When Ni7Ag (space group Fm-3m) is calculated with r²SCAN+rVV10, the computed band gap is 0.00 eV. When YbFCl (space group P4/nmm) (under 6 GPa pressure) is calculated with DFT-PBEsol (remark: doubtful: two programs disagree under PBEsol), the volume is 14.3 Å³/atom. We ran DFT-HSE06 on lanthanum lutetium scandium oxide (La2LuScO6) (space group P-6m2) and found that its computed band gap is 3.05 eV. We ran r²SCAN+rVV10 on VGaF3 (space group Pm-3m) (+2% biaxial strain in the (001) plane) and found that its volume is 14.2 Å³/atom. When ordered Hg0.5Zn0.5Se0.25Te0.75 (space group P3m1) is calculated with DFT-r2SCAN, the volume is 30.5 Å³/atom. We ran DFT-HSE06 on Mg4HgPbSe4Te2 (space group Cm) ((010) biaxial strain, ε = -3%) and found that its longest distance from Te to its first shell of neighbours is 3.122 Å and its strain normal to the (010) plane is 3.741 %. When gold tin arsenide (Au5SnAs2) (space group Immm) is calculated with DFT-PBEsol, the elastic Debye temperature is 121.7 K. When SrZrSbAsO8 (space group Cm) is calculated with DFT-PBEsol, the volume is 15.5 Å³/atom. When the U-Co-Al compound UCoAl4 (space group P-62m) is calculated with DFT-r2SCAN (remark: doubtful), the density of states within about 0.4 eV of the Fermi level is 0.613 states/eV per atom, the spin polarisation near the Fermi level is 29.11 % and the largest spin moment on one atom is 1.992 μB. We ran MACE-MPA-0 (machine-learned potential) on the Fe-Mn compound Fe5Mn3 (space group I4/mmm) and found that its shear modulus (Hill average) is 83.72 GPa, its Young's modulus (Hill average) is 199.2 GPa, its elastic constant C11 is 265.1 GPa, its elastic constant C12 is -23.12 GPa, its elastic constant C13 is 83.75 GPa and its elastic constant C33 is 144.7 GPa. When TaCd12 (space group Im-3) is calculated with OFR2, the density of states within about 0.4 eV of the Fermi level is 0.414 states/eV per atom. When ordered Zn0.2Mg0.8Se0.2Te0.8 (space group Imm2) is calculated with PET-OMat-S (machine-learned potential), the shear modulus (Hill average) is 14.27 GPa, the Young's modulus (Hill average) is 38.02 GPa, the Poisson's ratio (Hill average) is 0.332, the longitudinal speed of sound in a polycrystal is 3.809 km/s, the transverse speed of sound in a polycrystal is 1.910 km/s and the elastic Debye temperature is 201.1 K. We ran DFT-PBEsol on barium vanadium sulfide (BaVS3) (space group Cmc21) and found that its formation energy is -1.47 eV/atom. When calcium vanadium oxide (Ca2V3O8) (space group C2/m) (ε_biax = +1.5% in the (001) plane, all other strains zero) is calculated with DFT-HSE06, the computed band gap is 2.57 eV. When PbTiP2O8 (space group C2/m) is calculated with DFT-r2SCAN, the computed smallest direct gap is 3.056 eV. We ran DFT-PBEsol on the Co-In-Ni compound Co5In2Ni (space group R3m) and found that its volume is 13.1 Å³/atom.